Simulation summary

Task: estimate the r²SCAN result for La2CoIn [P4/mmm].
Answer: absorption cross section per particle volume (C$_{abs}$/V) for a small sphere immersed in water, 400 to 700 nm 15 μm²/μm³ and absorption cross section per particle volume (C$_{abs}$/V) for a small sphere immersed in water, 700 to 1350 nm 4.8 μm²/μm³

Q: What does r²SCAN give for Al2 Ga2 Ni1 Y1 [Cmcm, #63]?
A: The rigidity modulus is 59.5 GPa, the E-modulus is 148 GPa, the Poisson's ratio (μ) is 0.24, the mass density is 5.56 g cm⁻³, the bulk modulus −V(∂P/∂V) is 96.2 GPa and the universal anisotropy index A^U is 0.35.

Task: estimate the r2SCAN+U result for O14 Si4 V2 Zn3 [C2/c, #15].
Answer: electron density-of-states effective mass 17 m0, N$_{C}$ (300 K) 1.7e+21 per cm³, energy difference from the first conduction band to the next with the same spin 0.00 eV, separation between E$_{c}$↑ and E$_{c}$↓ 0.25 eV, hole mass 7.0 m0 and hole DOS mass m$_{dh}$ 7.0 m0

Task: estimate the r²SCAN result for La2Pd4InSb3 [P-4m2].
Answer: reflectivity (450 nm) 41 %, reflectivity (550 nm) 48 %, reflectivity (633 nm) 47 % and reflectivity (650 nm) 47 %